Calculated properties

Stillinger-Weber (force field) predicts that a nanosheet of W2SeTe3 (+3% uniaxial strain in its plane, at right angles to a shortest lattice vector) (remark: without LO-TO splitting) has an ω_max(Γ) of 321 cm-1.

SevenNet-l3i5 (machine-learned potential) predicts that Pd3In2PCl in No. 160 (at 2.5 GPa) has a mean atomic volume of 18.7 Å^3/atom.

DFT-PBE predicts that ZnSiN2 (zinc silicon nitride) in No. 156 (+2% biaxial strain in the (11-20) plane) has a unit cell dimension a of 3.110 Å, a c of 5.377 Å, a ρ_calc of 4.549 g/cc, an average nearest-neighbor distance of 1.799 Å, a min. Zn–1NN distance of 1.967 Å and a d_max from Zn to its first coordination shell of 2.193 Å.

rev-vdW-DF2 predicts that MgSnO2 in P4mm (remark: doubtful) has a directional harmonic mean hole mass ⟨1/mh*⟩⁻¹ of 1.721 m_0.

PET-OMAD-S (machine-learned potential) gives Zr4CBi4 in No. 139 an elastic stiffness c11 of 81.28 GPa, an elastic stiffness c12 of 44.33 GPa, an elastic stiffness c13 of 51.33 GPa, an elastic stiffness c33 of 118.6 GPa and an elastic stiffness c44 of -5.09 GPa.

SCAN predicts that LaBi2FeO6 in No. 146 (at 20 GPa) has a magnetization M of 0.50 μB per atom.

DFT-r2SCAN gives MoMn3Ge4 in No. 146 (remark: doubtful: it includes the strain energy of another functional's geometry) a ΔHf of -0.07 eV atom⁻¹.

DFT-r2SCAN gives Si2CGe in P3m1 (-1.2% uniaxial strain along [0001]) (remark: without LO-TO splitting) an ω_max(Γ) of 737 cm-1.

r2SCAN+rVV10 predicts that BaTiO2S in No. 123 (at 7.5 GPa) has a calculated Eg^dir of 1.098 eV.

optB88-vdW predicts that Nb5Si3 (pentaniobium trisilicide) in No. 193 (at 8 GPa) has a density of states within about 0.4 eV of the Fermi energy of 0.684 states/eV per atom.

PBE+D3(BJ) gives Al6TeSe2S3 in Cm a mean atomic volume of 23.9 Å^3/atom.

DFT-PBEsol predicts that wurtzite cadmium selenide (-1% uniaxial strain along [0001]) has a unit cell dimension a of 4.310 Å, a c of 6.942 Å, a ρ_calc of 5.692 g/cc, an average nearest-neighbor distance of 2.627 Å, a min. Cd–1NN distance of 2.627 Å and a d_max from Cd to its first coordination shell of 2.628 Å. In the lab, unstrained CdSe (cadmoselite, wurtzite type, P63mc) shows a density of 5.66 g/cm³ (X-ray density). In the lab, unstrained CdSe (wurtzite, P63mc) shows a = 4.3, c = 7.01 Å (300 K).